{"formula": "tetragonal Ni2PrB2C", "sg": "No. 139", "xc": "r²SCAN", "magnetic moment [μB per atom]": 0.40}
{"formula": "NiCoFe", "case": "(001)-cut slab, about 12 Å thick (on the ordered crystal's own axes), with Mo for the outermost Fe", "xc": "PBE", "magnetic moment [μB per atom]": 1.01}
{"formula": "CuO", "case": "(101)-cut slab, about 8 Å thick, with Se for the outermost O", "xc": "r²SCAN", "magnetic moment [μB per atom]": 0.10}
{"formula": "Mo3W3CoIr", "sg": "R3", "xc": "PBE", "magnetic moment [μB per atom]": 0.20}